| compound | symmetry | system | method | remark | result |
|---|---|---|---|---|---|
| Al<sub>2</sub>PBr | R-3m, #166 | - | DFT (r2SCAN) | - | near-Fermi-level density of states (DOS, window half-width ≈ 0.2 eV) 0.404 states/eV per atom |
| AlNb2AsS4 | P-3m1 | - | DFT-PBE | doubtful | near-Fermi-level density of states (DOS, window half-width ≈ 0.2 eV) 0.185 states/eV per atom |
| Ti3Co2NiSi3 | Amm2 | - | DFT-PBE | - | near-Fermi-level density of states (DOS, window half-width ≈ 0.2 eV) 0.781 states/eV per atom |
| FeNi<sub>2</sub> | Cmmm, #65 | - | revTPSS | - | near-Fermi-level density of states (DOS, window half-width ≈ 0.2 eV) 0.777 states/eV per atom; spin polarization near the Fermi level -60.32 %; largest local magnetic moment (spin contribution) 2.805 μB |
| NbNiSi | F-43m, #216 | - | AM05 | - | near-Fermi-level density of states (DOS, window half-width ≈ 0.2 eV) 0.927 states/eV per atom; Fermi-surface average of v<sub>F</sub> 3.157 10⁵ m/s; polycrystalline shear modulus in the Voigt-Reuss-Hill approximation 79.39 GPa; Hill-averaged Young's modulus 209.4 GPa; C<sub>11</sub> 294.5 GPa; C<sub>12</sub> 141.3 GPa |
| W<sub>2</sub>MoN<sub>3</sub> | Amm2, #38 | +1% biaxial strain parallel to (001) | DFT (r2SCAN) | - | near-Fermi-level density of states (DOS, window half-width ≈ 0.2 eV) 0.520 states/eV per atom; ⟨σ<sub>∥</sub>⟩ (tension positive) 7.785 GPa |
| RhCoAu<sub>2</sub> | C2/m, #12 | - | DFT-PBEsol | - | near-Fermi-level density of states (DOS, window half-width ≈ 0.2 eV) 1.248 states/eV per atom; Fermi-surface average of v<sub>F</sub> 2.797 10⁵ m/s; spin polarization near the Fermi level -60.26 %; largest local magnetic moment (spin contribution) 1.917 μB |
| CuCl2 | P21/c | - | GFN1-xTB (tight binding) | doubtful: it relaxed to a cell whose proportions differ from the given one's by over 8% | near-Fermi-level density of states (DOS, window half-width ≈ 0.2 eV) 1.071 states/eV per atom |
| Pd<sub>2</sub>Co<sub>3</sub> | R-3m, #166 | +1.6% biaxial strain parallel to (001) | DFT (LDA) | - | near-Fermi-level density of states (DOS, window half-width ≈ 0.2 eV) 1.064 states/eV per atom; spin polarization near the Fermi level -69.69 %; largest local magnetic moment (spin contribution) 1.876 μB |
| TaW<sub>7</sub> | P2/m, #10 | - | DFT-PBE | - | near-Fermi-level density of states (DOS, window half-width ≈ 0.2 eV) 0.401 states/eV per atom |
| PdHg<sub>2</sub>Zn | Pmm2, #25 | - | DFT-PBEsol | - | near-Fermi-level density of states (DOS, window half-width ≈ 0.2 eV) 0.353 states/eV per atom |
| TaNbW2C2N2 | Pmm2 | - | TPSS | - | near-Fermi-level density of states (DOS, window half-width ≈ 0.2 eV) 0.131 states/eV per atom |
| WPtS<sub>4</sub> | P-6m2, #187 | - | DFT-PBEsol | - | near-Fermi-level density of states (DOS, window half-width ≈ 0.2 eV) 0.527 states/eV per atom |
| Sn4SSeTe2 | - | 2D sheet, at the lattice parameters of Ge4SSeTe2 | DFT (LDA) | - | near-Fermi-level density of states (DOS, window half-width ≈ 0.2 eV) 0.146 states/eV per atom |
| WSn<sub>2</sub>S<sub>3</sub>Se<sub>3</sub> | P3m1, #156 | - | rev-vdW-DF2 | - | near-Fermi-level density of states (DOS, window half-width ≈ 0.2 eV) 0.212 states/eV per atom |
| ScCrGe<sub>2</sub> | Cmcm, #63 | using the YCrGe<sub>2</sub> cell parameters | DFT-PBEsol | - | near-Fermi-level density of states (DOS, window half-width ≈ 0.2 eV) 0.679 states/eV per atom; spin polarization near the Fermi level 0.80 %; largest local magnetic moment (spin contribution) 2.070 μB |